Calculated properties

| crystal | space group | case | method | elastic strain energy [meV/atom] | uniaxial stress (tension positive) [GPa] |
|---|---|---|---|---|---|
| In6 S3 Se2 Te1 | P3m1, #156 | -3% axial strain along [11-20] at fixed cross-section | optPBE-vdW | 5.583 | -1.950 |